Relaxed structures from a DFT study of Hdmap adsorbed on Al/Cu-terminated η2-CuAl(001) (axes b < c < a)

They can include metastable forms and reference structures, such as a clean host or a free molecule. Learned potentials proposed many of the starting structures, and made any amorphous part.

A slab (Al60C5Cu55H13NO), relaxed in rev-vdW-DF2 with the first 80 atoms held:
135
Lattice="11.861 0 0 -5.7262 10.3872 0 0 0 30" pbc="T T F"
Al 3.222 1.439 6
Cu 5.719 1.651 6.026
Al -0.295 3.516 6
Cu 2.202 3.728 6.026
Al 8.048 5.594 6
Cu -1.315 5.806 6.026
Al 4.531 7.671 6
Cu 7.028 7.883 6.026
Al 1.013 9.749 6
Cu 3.511 9.961 6.026
Al 8.217 1.863 6.053
Al 4.699 3.94 6.053
Al 1.182 6.018 6.053
Al -2.335 8.095 6.053
Al 6.008 10.173 6.053
Cu 1.074 1.818 7.314
Cu 9.417 3.895 7.314
Cu 5.9 5.973 7.314
Cu 2.382 8.05 7.314
Cu -1.135 10.128 7.314
Cu 10.333 1.429 7.399
Cu 6.815 3.507 7.399
Cu 3.298 5.584 7.399
Cu -0.219 7.662 7.399
Cu -3.737 9.739 7.399
Al 5.745 1.694 8.638
Al 2.228 3.772 8.638
Al -1.29 5.849 8.638
Al 7.054 7.926 8.638
Al 3.536 10.004 8.638
Al 2.954 0.985 8.86
Al -0.563 3.063 8.86
Al 7.78 5.14 8.86
Al 4.263 7.217 8.86
Al 0.745 9.295 8.86
Al 0.163 0.276 9.083
Al 8.507 2.353 9.083
Al 4.989 4.431 9.083
Al 1.472 6.508 9.083
Al -2.046 8.586 9.083
Cu 7.436 0.541 10.321
Cu 3.919 2.618 10.321
Cu 0.401 4.696 10.321
Cu -3.116 6.773 10.321
Cu 5.227 8.851 10.321
Cu 4.834 0.152 10.406
Cu 1.317 2.229 10.406
Cu -2.201 4.307 10.406
Cu 6.143 6.384 10.406
Cu 2.625 8.462 10.406
Al 9.552 0.107 11.668
Cu 0.189 0.319 11.694
Al 2.686 0.531 11.72
Al 6.035 2.185 11.668
Cu 8.532 2.397 11.694
Al -0.832 2.608 11.72
Al 2.517 4.262 11.668
Cu 5.015 4.474 11.694
Al 7.512 4.686 11.72
Al -1 6.34 11.668
Cu 1.497 6.551 11.694
Al 3.995 6.763 11.72
Al -4.518 8.417 11.668
Cu -2.02 8.629 11.694
Al 0.477 8.841 11.72
Cu 7.404 0.486 12.982
Cu 3.886 2.564 12.982
Cu 0.369 4.641 12.982
Cu -3.148 6.718 12.982
Cu 5.195 8.796 12.982
Cu 4.802 0.097 13.067
Cu 1.284 2.175 13.067
Cu -2.233 4.252 13.067
Cu 6.111 6.33 13.067
Cu 2.593 8.407 13.067
Al 0.214 0.362 14.305
Al 8.557 2.44 14.305
Al 5.04 4.517 14.305
Al 1.523 6.595 14.305
Al -1.995 8.672 14.305
Al 2.256 3.858 14.544
Al 3.588 10.068 14.547
Al 5.777 1.746 14.556
Al -1.252 5.888 14.575
Al 7.083 7.982 14.561
Al -0.508 3.105 14.748
Al 7.797 5.171 14.703
Al 2.977 1.062 14.774
Al 4.283 7.282 14.762
Al 0.787 9.344 14.76
Cu 10.265 1.308 16.073
Cu 6.731 3.381 16.056
Cu 3.232 5.461 16.081
Cu -2.845 7.211 16.142
Cu -0.294 7.527 16.095
Cu -3.811 9.619 16.064
Cu 7.724 1.012 16.194
Cu 4.179 3.081 16.192
Cu 5.536 9.298 16.237
Cu 0.649 5.196 16.265
Al -1.53 9.449 16.914
Al 0.605 1.048 17.11
Al 8.963 3.146 17.075
Al 5.439 5.18 17.14
Al 1.948 7.293 17.068
Cu -0.467 3.271 17.247
Cu 7.873 5.311 17.181
Cu 3.052 1.181 17.308
Al 2.002 3.427 17.332
Cu 4.404 7.396 17.278
Cu 0.882 9.498 17.272
Al 3.355 9.651 17.339
Al 5.557 1.382 17.373
Al 6.902 7.554 17.444
Al -1.531 5.567 17.526
H -2.224 8.273 18.84
H -4.332 9.302 18.99
O -4.271 8.338 19.226
H -0.241 7.672 19.6
N -1.526 5.971 19.7
H 8.243 6.086 19.746
C -2.896 8.121 19.71
H 0.572 6.106 19.801
H -0.641 4.07 20.009
H 9.438 4.089 20.09
C -0.301 6.7 20.107
C -2.773 6.664 20.158
C -1.512 4.64 20.36
H -2.69 10.168 20.373
C -2.607 9.15 20.785
H -0.279 6.839 21.203
H -1.582 9.029 21.163
H -2.817 6.604 21.263
H -1.464 4.767 21.457
H -3.309 9.038 21.625

A slab (Al60C5Cu55H13NO), relaxed in rev-vdW-DF2 with the first 80 atoms held:
135
Lattice="11.861 0 0 -5.7262 10.3872 0 0 0 30" pbc="T T F"
Al 3.222 1.439 6
Cu 5.719 1.651 6.026
Al -0.295 3.516 6
Cu 2.202 3.728 6.026
Al 8.048 5.594 6
Cu -1.315 5.806 6.026
Al 4.531 7.671 6
Cu 7.028 7.883 6.026
Al 1.013 9.749 6
Cu 3.511 9.961 6.026
Al 8.217 1.863 6.053
Al 4.699 3.94 6.053
Al 1.182 6.018 6.053
Al -2.335 8.095 6.053
Al 6.008 10.173 6.053
Cu 1.074 1.818 7.314
Cu 9.417 3.895 7.314
Cu 5.9 5.973 7.314
Cu 2.382 8.05 7.314
Cu -1.135 10.128 7.314
Cu 10.333 1.429 7.399
Cu 6.815 3.507 7.399
Cu 3.298 5.584 7.399
Cu -0.219 7.662 7.399
Cu -3.737 9.739 7.399
Al 5.745 1.694 8.638
Al 2.228 3.772 8.638
Al -1.29 5.849 8.638
Al 7.054 7.926 8.638
Al 3.536 10.004 8.638
Al 2.954 0.985 8.86
Al -0.563 3.063 8.86
Al 7.78 5.14 8.86
Al 4.263 7.217 8.86
Al 0.745 9.295 8.86
Al 0.163 0.276 9.083
Al 8.507 2.353 9.083
Al 4.989 4.431 9.083
Al 1.472 6.508 9.083
Al -2.046 8.586 9.083
Cu 7.436 0.541 10.321
Cu 3.919 2.618 10.321
Cu 0.401 4.696 10.321
Cu -3.116 6.773 10.321
Cu 5.227 8.851 10.321
Cu 4.834 0.152 10.406
Cu 1.317 2.229 10.406
Cu -2.201 4.307 10.406
Cu 6.143 6.384 10.406
Cu 2.625 8.462 10.406
Al 9.552 0.107 11.668
Cu 0.189 0.319 11.694
Al 2.686 0.531 11.72
Al 6.035 2.185 11.668
Cu 8.532 2.397 11.694
Al -0.832 2.608 11.72
Al 2.517 4.262 11.668
Cu 5.015 4.474 11.694
Al 7.512 4.686 11.72
Al -1 6.34 11.668
Cu 1.497 6.551 11.694
Al 3.995 6.763 11.72
Al -4.518 8.417 11.668
Cu -2.02 8.629 11.694
Al 0.477 8.841 11.72
Cu 7.404 0.486 12.982
Cu 3.886 2.564 12.982
Cu 0.369 4.641 12.982
Cu -3.148 6.718 12.982
Cu 5.195 8.796 12.982
Cu 4.802 0.097 13.067
Cu 1.284 2.175 13.067
Cu -2.233 4.252 13.067
Cu 6.111 6.33 13.067
Cu 2.593 8.407 13.067
Al 0.214 0.362 14.305
Al 8.557 2.44 14.305
Al 5.04 4.517 14.305
Al 1.523 6.595 14.305
Al -1.995 8.672 14.305
Al 5.788 1.772 14.519
Al -1.243 5.918 14.522
Al 7.087 7.988 14.548
Al 3.574 10.064 14.539
Al 2.251 3.82 14.57
Al -0.558 3.118 14.73
Al 7.813 5.186 14.737
Al 3.013 1.031 14.78
Al 4.289 7.265 14.763
Al 0.775 9.347 14.753
Cu 10.255 1.293 16.07
Cu 6.719 3.387 16.058
Cu 3.237 5.427 16.109
Cu -0.302 7.526 16.069
Cu -3.814 9.615 16.087
Cu 7.699 0.982 16.172
Cu 4.147 3.056 16.161
Cu 0.686 5.132 16.191
Cu -2.856 7.229 16.172
Cu 5.501 9.302 16.189
Al 1.93 7.265 17.042
Al 0.629 1.064 17.081
Al 8.919 3.075 17.111
Al -1.621 9.316 17.126
Cu -0.477 3.235 17.217
Cu 7.886 5.304 17.223
Cu 3.057 1.186 17.326
Al 5.516 1.288 17.269
Al 5.412 5.118 17.281
Al -1.522 5.46 17.267
Cu 4.37 7.383 17.269
Al 6.819 7.518 17.313
Cu 0.845 9.451 17.262
Al 3.323 9.636 17.326
Al 2.016 3.477 17.544
H 4.7 3.331 18.74
O 5.078 4.219 19.014
H 0.362 5.29 19.525
H 1.954 6.078 19.628
H 0.097 2.961 19.846
N 1.969 3.952 19.8
H 3.959 5.769 19.77
C 1.334 5.269 20.037
C 4.356 4.807 20.14
H 1.505 1.916 20.179
C 1.069 2.909 20.356
H 3.602 2.83 20.521
C 3.239 3.871 20.573
H 6.207 5.639 20.854
H 1.187 5.431 21.121
C 5.364 5.055 21.248
H 0.93 3.073 21.441
H 3.001 4.08 21.634
H 5.753 4.105 21.644
H 4.898 5.621 22.068

A slab (Al60C5Cu55H13NO), relaxed in rev-vdW-DF2 with the first 80 atoms held:
135
Lattice="11.861 0 0 -5.7262 10.3872 0 0 0 30" pbc="T T F"
Al 3.222 1.439 6
Cu 5.719 1.651 6.026
Al -0.295 3.516 6
Cu 2.202 3.728 6.026
Al 8.048 5.594 6
Cu -1.315 5.806 6.026
Al 4.531 7.671 6
Cu 7.028 7.883 6.026
Al 1.013 9.749 6
Cu 3.511 9.961 6.026
Al 8.217 1.863 6.053
Al 4.699 3.94 6.053
Al 1.182 6.018 6.053
Al -2.335 8.095 6.053
Al 6.008 10.173 6.053
Cu 1.074 1.818 7.314
Cu 9.417 3.895 7.314
Cu 5.9 5.973 7.314
Cu 2.382 8.05 7.314
Cu -1.135 10.128 7.314
Cu 10.333 1.429 7.399
Cu 6.815 3.507 7.399
Cu 3.298 5.584 7.399
Cu -0.219 7.662 7.399
Cu -3.737 9.739 7.399
Al 5.745 1.694 8.638
Al 2.228 3.772 8.638
Al -1.29 5.849 8.638
Al 7.054 7.926 8.638
Al 3.536 10.004 8.638
Al 2.954 0.985 8.86
Al -0.563 3.063 8.86
Al 7.78 5.14 8.86
Al 4.263 7.217 8.86
Al 0.745 9.295 8.86
Al 0.163 0.276 9.083
Al 8.507 2.353 9.083
Al 4.989 4.431 9.083
Al 1.472 6.508 9.083
Al -2.046 8.586 9.083
Cu 7.436 0.541 10.321
Cu 3.919 2.618 10.321
Cu 0.401 4.696 10.321
Cu -3.116 6.773 10.321
Cu 5.227 8.851 10.321
Cu 4.834 0.152 10.406
Cu 1.317 2.229 10.406
Cu -2.201 4.307 10.406
Cu 6.143 6.384 10.406
Cu 2.625 8.462 10.406
Al 9.552 0.107 11.668
Cu 0.189 0.319 11.694
Al 2.686 0.531 11.72
Al 6.035 2.185 11.668
Cu 8.532 2.397 11.694
Al -0.832 2.608 11.72
Al 2.517 4.262 11.668
Cu 5.015 4.474 11.694
Al 7.512 4.686 11.72
Al -1 6.34 11.668
Cu 1.497 6.551 11.694
Al 3.995 6.763 11.72
Al -4.518 8.417 11.668
Cu -2.02 8.629 11.694
Al 0.477 8.841 11.72
Cu 7.404 0.486 12.982
Cu 3.886 2.564 12.982
Cu 0.369 4.641 12.982
Cu -3.148 6.718 12.982
Cu 5.195 8.796 12.982
Cu 4.802 0.097 13.067
Cu 1.284 2.175 13.067
Cu -2.233 4.252 13.067
Cu 6.111 6.33 13.067
Cu 2.593 8.407 13.067
Al 0.214 0.362 14.305
Al 8.557 2.44 14.305
Al 5.04 4.517 14.305
Al 1.523 6.595 14.305
Al -1.995 8.672 14.305
Al 2.281 3.838 14.541
Al -1.253 5.912 14.546
Al 3.571 10.066 14.546
Al 5.762 1.741 14.572
Al 7.089 7.993 14.553
Al 0.766 9.324 14.706
Al 2.964 1.055 14.757
Al -0.519 3.125 14.779
Al 7.815 5.192 14.761
Al 4.302 7.264 14.755
Cu 7.689 0.991 16.148
Cu 10.263 1.3 16.066
Cu 6.734 3.371 16.093
Cu 3.212 5.463 16.082
Cu -0.291 7.53 16.063
Cu -3.803 9.617 16.078
Cu 4.223 3.067 16.233
Cu 0.672 5.142 16.196
Cu -2.841 7.248 16.199
Cu 5.483 9.322 16.204
Al 8.98 3.164 16.994
Al 5.452 5.242 17.017
Al 0.621 1.022 17.111
Al 1.912 7.272 17.137
Al -1.573 9.367 17.101
Cu 0.849 9.468 17.185
Cu 3.093 1.167 17.27
Cu -0.457 3.228 17.316
Al 2.023 3.396 17.325
Cu 7.892 5.345 17.27
Al -1.487 5.508 17.348
Cu 4.355 7.421 17.266
Al 6.838 7.598 17.352
Al 3.319 9.69 17.401
Al 5.619 1.369 17.529
H 9.688 1.06 19.06
O 9.221 0.196 19.192
H 7.985 2.376 19.397
H 6.213 3.896 19.444
H 4.52 3.323 19.595
H 1.605 9.975 19.583
N 5.988 1.798 19.656
C 5.549 3.185 19.957
C 8.037 0.291 20.064
C 7.425 1.702 20.07
H 4.09 1.04 20.169
H -0.341 10.216 20.217
C 5.14 0.873 20.45
H 5.59 3.366 21.046
H 7.506 2.127 21.089
H 3.147 9.178 21.369
C 2.709 10.182 21.44
H 5.273 1.067 21.529
H 9.173 0.47 21.902
H 1.826 10.136 22.095

A slab (Al60C5Cu55H13NO), relaxed in rev-vdW-DF2 with the first 80 atoms held:
135
Lattice="11.861 0 0 -5.7262 10.3872 0 0 0 30" pbc="T T F"
Al 3.222 1.439 6
Cu 5.719 1.651 6.026
Al -0.295 3.516 6
Cu 2.202 3.728 6.026
Al 8.048 5.594 6
Cu -1.315 5.806 6.026
Al 4.531 7.671 6
Cu 7.028 7.883 6.026
Al 1.013 9.749 6
Cu 3.511 9.961 6.026
Al 8.217 1.863 6.053
Al 4.699 3.94 6.053
Al 1.182 6.018 6.053
Al -2.335 8.095 6.053
Al 6.008 10.173 6.053
Cu 1.074 1.818 7.314
Cu 9.417 3.895 7.314
Cu 5.9 5.973 7.314
Cu 2.382 8.05 7.314
Cu -1.135 10.128 7.314
Cu 10.333 1.429 7.399
Cu 6.815 3.507 7.399
Cu 3.298 5.584 7.399
Cu -0.219 7.662 7.399
Cu -3.737 9.739 7.399
Al 5.745 1.694 8.638
Al 2.228 3.772 8.638
Al -1.29 5.849 8.638
Al 7.054 7.926 8.638
Al 3.536 10.004 8.638
Al 2.954 0.985 8.86
Al -0.563 3.063 8.86
Al 7.78 5.14 8.86
Al 4.263 7.217 8.86
Al 0.745 9.295 8.86
Al 0.163 0.276 9.083
Al 8.507 2.353 9.083
Al 4.989 4.431 9.083
Al 1.472 6.508 9.083
Al -2.046 8.586 9.083
Cu 7.436 0.541 10.321
Cu 3.919 2.618 10.321
Cu 0.401 4.696 10.321
Cu -3.116 6.773 10.321
Cu 5.227 8.851 10.321
Cu 4.834 0.152 10.406
Cu 1.317 2.229 10.406
Cu -2.201 4.307 10.406
Cu 6.143 6.384 10.406
Cu 2.625 8.462 10.406
Al 9.552 0.107 11.668
Cu 0.189 0.319 11.694
Al 2.686 0.531 11.72
Al 6.035 2.185 11.668
Cu 8.532 2.397 11.694
Al -0.832 2.608 11.72
Al 2.517 4.262 11.668
Cu 5.015 4.474 11.694
Al 7.512 4.686 11.72
Al -1 6.34 11.668
Cu 1.497 6.551 11.694
Al 3.995 6.763 11.72
Al -4.518 8.417 11.668
Cu -2.02 8.629 11.694
Al 0.477 8.841 11.72
Cu 7.404 0.486 12.982
Cu 3.886 2.564 12.982
Cu 0.369 4.641 12.982
Cu -3.148 6.718 12.982
Cu 5.195 8.796 12.982
Cu 4.802 0.097 13.067
Cu 1.284 2.175 13.067
Cu -2.233 4.252 13.067
Cu 6.111 6.33 13.067
Cu 2.593 8.407 13.067
Al 0.214 0.362 14.305
Al 8.557 2.44 14.305
Al 5.04 4.517 14.305
Al 1.523 6.595 14.305
Al -1.995 8.672 14.305
Al 5.787 1.755 14.537
Al 2.267 3.851 14.512
Al 7.109 8.004 14.519
Al 3.569 10.068 14.535
Al -1.262 5.898 14.576
Al 2.975 1.035 14.738
Al -0.516 3.096 14.737
Al 7.789 5.206 14.755
Al 4.299 7.269 14.759
Al 0.773 9.336 14.762
Cu 10.255 1.292 16.066
Cu 6.743 3.37 16.075
Cu 3.217 5.447 16.064
Cu -0.328 7.529 16.136
Cu -3.795 9.595 16.076
Cu 7.702 0.995 16.188
Cu 4.186 3.062 16.162
Cu 0.64 5.153 16.19
Cu -2.829 7.201 16.203
Cu 5.483 9.29 16.164
Al 0.588 0.984 17.13
Al 8.969 3.124 17.098
Al 5.418 5.145 17.122
Al 1.914 7.263 17.061
Cu 3.038 1.161 17.222
Cu -0.463 3.219 17.23
Al 6.809 7.519 17.248
Al 5.494 1.283 17.293
Al 1.993 3.381 17.254
Cu 7.891 5.303 17.261
Cu 4.353 7.375 17.27
Al -1.643 9.273 17.305
Cu 0.844 9.466 17.263
Al 3.317 9.634 17.322
Al -1.455 5.518 17.541
H -3.129 9.642 19.143
O -2.293 9.117 19.227
H -3.163 7.233 19.324
H 1.025 5.933 19.541
H -0.411 7.796 19.596
H 0.377 4.286 19.749
N -1.088 5.815 19.718
C -2.537 7.877 19.972
C 0.27 5.332 20.067
H -1.926 3.93 20.157
H 8.765 5.265 20.177
C -1.166 7.232 20.169
C -2.071 4.979 20.45
H -4.242 8.683 21.036
H 0.428 5.417 21.158
H -0.876 7.274 21.237
C -3.271 8.214 21.255
H -1.921 5.084 21.539
H -3.466 7.296 21.829
H -2.675 8.898 21.878

A slab (Al60C5Cu55H13NO), relaxed in rev-vdW-DF2 with the first 80 atoms held:
135
Lattice="11.861 0 0 -5.7262 10.3872 0 0 0 30" pbc="T T F"
Al 3.222 1.439 6
Cu 5.719 1.651 6.026
Al -0.295 3.516 6
Cu 2.202 3.728 6.026
Al 8.048 5.594 6
Cu -1.315 5.806 6.026
Al 4.531 7.671 6
Cu 7.028 7.883 6.026
Al 1.013 9.749 6
Cu 3.511 9.961 6.026
Al 8.217 1.863 6.053
Al 4.699 3.94 6.053
Al 1.182 6.018 6.053
Al -2.335 8.095 6.053
Al 6.008 10.173 6.053
Cu 1.074 1.818 7.314
Cu 9.417 3.895 7.314
Cu 5.9 5.973 7.314
Cu 2.382 8.05 7.314
Cu -1.135 10.128 7.314
Cu 10.333 1.429 7.399
Cu 6.815 3.507 7.399
Cu 3.298 5.584 7.399
Cu -0.219 7.662 7.399
Cu -3.737 9.739 7.399
Al 5.745 1.694 8.638
Al 2.228 3.772 8.638
Al -1.29 5.849 8.638
Al 7.054 7.926 8.638
Al 3.536 10.004 8.638
Al 2.954 0.985 8.86
Al -0.563 3.063 8.86
Al 7.78 5.14 8.86
Al 4.263 7.217 8.86
Al 0.745 9.295 8.86
Al 0.163 0.276 9.083
Al 8.507 2.353 9.083
Al 4.989 4.431 9.083
Al 1.472 6.508 9.083
Al -2.046 8.586 9.083
Cu 7.436 0.541 10.321
Cu 3.919 2.618 10.321
Cu 0.401 4.696 10.321
Cu -3.116 6.773 10.321
Cu 5.227 8.851 10.321
Cu 4.834 0.152 10.406
Cu 1.317 2.229 10.406
Cu -2.201 4.307 10.406
Cu 6.143 6.384 10.406
Cu 2.625 8.462 10.406
Al 9.552 0.107 11.668
Cu 0.189 0.319 11.694
Al 2.686 0.531 11.72
Al 6.035 2.185 11.668
Cu 8.532 2.397 11.694
Al -0.832 2.608 11.72
Al 2.517 4.262 11.668
Cu 5.015 4.474 11.694
Al 7.512 4.686 11.72
Al -1 6.34 11.668
Cu 1.497 6.551 11.694
Al 3.995 6.763 11.72
Al -4.518 8.417 11.668
Cu -2.02 8.629 11.694
Al 0.477 8.841 11.72
Cu 7.404 0.486 12.982
Cu 3.886 2.564 12.982
Cu 0.369 4.641 12.982
Cu -3.148 6.718 12.982
Cu 5.195 8.796 12.982
Cu 4.802 0.097 13.067
Cu 1.284 2.175 13.067
Cu -2.233 4.252 13.067
Cu 6.111 6.33 13.067
Cu 2.593 8.407 13.067
Al 0.214 0.362 14.305
Al 8.557 2.44 14.305
Al 5.04 4.517 14.305
Al 1.523 6.595 14.305
Al -1.995 8.672 14.305
Al 5.782 1.753 14.548
Al 2.265 3.846 14.523
Al 7.101 8.002 14.519
Al 3.571 10.066 14.539
Al -1.259 5.893 14.569
Al 2.979 1.036 14.737
Al -0.518 3.094 14.73
Al 7.792 5.214 14.781
Al 4.294 7.268 14.753
Al 0.775 9.341 14.763
Cu 10.251 1.296 16.07
Cu 6.744 3.379 16.087
Cu 3.219 5.446 16.069
Cu -0.328 7.532 16.108
Cu -3.795 9.597 16.058
Cu 7.699 0.998 16.189
Cu 4.192 3.066 16.172
Cu 0.645 5.156 16.19
Cu -2.844 7.185 16.16
Cu 5.486 9.295 16.172
Al 1.913 7.277 17.039
Al 0.595 0.986 17.111
Al 8.972 3.142 17.082
Al 5.423 5.155 17.126
Cu 3.046 1.157 17.223
Cu -0.454 3.223 17.217
Al 5.5 1.291 17.313
Al 1.999 3.381 17.268
Cu 7.906 5.327 17.327
Cu 4.351 7.38 17.261
Al 6.807 7.53 17.268
Al -1.649 9.286 17.282
Cu 0.838 9.469 17.27
Al 3.317 9.64 17.327
Al -1.446 5.523 17.543
H -2.882 7.804 18.739
O -2.282 8.56 19.011
H 0.953 4.983 19.517
H 0.85 6.757 19.617
H -0.94 3.6 19.839
N -1.004 5.718 19.795
H -0.396 8.351 19.799
C 0.455 5.818 20.028
H 9.318 4.308 20.18
C -1.435 8.216 20.151
C -1.463 4.419 20.352
H -2.788 6.584 20.511
C -1.702 6.78 20.571
H -1.64 10.231 20.876
H 0.671 5.772 21.112
C -1.737 9.207 21.261
H -1.248 4.379 21.436
H -1.409 6.669 21.633
H -2.762 9.072 21.638
H -1.029 9.076 22.092
